## ordered In0.5Ga0.5S [P63mc], atomically thin sheet, 1-layer slab
HSE06@PBE results
remark: doubtful
electron affinity χ: 4.18 eV

## Sc4CSb2 [I4/mmm], neutral scandium vacancy (VSc) (14-fold site), 35 atoms per supercell, pure elements as reference
MACE-MPA-0 (machine-learned potential) results
defect formation enthalpy ΔH_f: 2.07 eV

## AlNbC2 [R-3m], (11-20) surface, t_film = 7.8 Å
WC results
remark: doubtful
D(E) averaged from about 0.2 eV below to about 0.2 eV above E_F: 0.355 states/eV per atom

## IrPdNi2Si2 [P4mm], germanium atom occupying a silicon lattice site (GeSi) (next to 1 Ir, 4 Ni and 4 Pd), 1 out of 8
HISS results
D(E) averaged from about 0.4 eV below to about 0.4 eV above E_F: 0.250 states/eV per atom

## ordered ZrPtSn0.25Ge0.25Si0.5 [Pm]
MACE-MPA-0 (machine-learned potential) results
polycrystalline shear modulus in the Voigt-Reuss-Hill approximation: 57.72 GPa
aggregate Young's modulus Y (VRH): 155.0 GPa
max. Γ phonon freq. (computed cell): 288.4 1/cm
mixing energy relative to Zr2Pt2GeSi and Zr2Pt2SnSi in the R3m structure: 7.240 meV atom⁻¹
ν_H: 0.343
speed of sound (longitudinal, polycrystalline): 5.003 km s⁻¹

## BaAg2AlSe4 [I222]
PET-MAD-S 1.6 (machine-learned potential) results
remark: doubtful
polycrystalline shear modulus in the Voigt-Reuss-Hill approximation: 17.83 GPa
aggregate Young's modulus Y (VRH): 47.34 GPa
ν_H: 0.327
speed of sound (longitudinal, polycrystalline): 3.542 km s⁻¹
polycrystalline shear wave velocity: 1.795 km s⁻¹
Θ_D (elastic): 202.0 K

## Au2Ag5Al [Pbam], neutral Al-on-Ag antisite (site 1 of 3), 32-atom cell
r2SCAN results
D(E) averaged from about 0.4 eV below to about 0.4 eV above E_F: 0.274 states/eV per atom

## Pt5In, slab model of the (010) surface, film thickness ~8 Å, {110}-oriented with respect to the parent cubic axes, Rh in place of the outermost Pt
MS-PBEl results
remark: doubtful
total magnetic moment per atom: 0.17 μB/atom

## BaBi3 [Pm-3m], (111) surface, t_film = 11.7 Å
HISS results
D(E) averaged from about 0.2 eV below to about 0.2 eV above E_F: 0.483 states/eV per atom

## Rb2FeSe2O6 [R-3m]
PBEsol+SOC results
largest local magnetic moment (spin contribution): 3.575 μB
maximum on-site orbital magnetic moment (absolute value): 0.142 μB

## β-lithium iron(II) phosphate, chromium atom occupying an iron lattice site (CrFe), 1 out of 4
WC results
remark: doubtful: the moment doesn't fit the electron count, so bands are partly filled on this k-mesh
net spin magnetic moment per cell: 15.66 μB
largest local magnetic moment (spin contribution): 3.607 μB

## Na3BrI2 [I4/mmm]
WC results
theoretical VBM–CBM gap: 3.53 eV

## TaMo6 [R-3m]
PBEsol results
atomic volume: 15.6 Å³/atom

## Sc4Ga2CN [P-3m1], neutral nitrogen antisite on the scandium site (NSc) (next to 3 C), supercell size: 32 atoms
optB88-vdW results
D(E) averaged from about 0.4 eV below to about 0.4 eV above E_F: 0.557 states/eV per atom

## ordered Ge0.25Si0.75 [P-4m2], indium atom occupying a germanium lattice site (InGe) (site 1 of 2), 1 out of 12
GFN1-xTB (tight binding) results
theoretical gap between the highest occupied and lowest unoccupied levels: 0.000 eV

## ZrS2Br2, neutral S vacancy (site 2 of 2) in a sheet, 30-atom cell
r²SCAN+D3(BJ)-ATM results
remark: doubtful
electron affinity χ: 4.52 eV